First-principles data

trigonal SrInAlGe$_{2}$ in P3m1, no. 156
functional: DFT (PBEsol)
formation energy: -0.34 eV/atom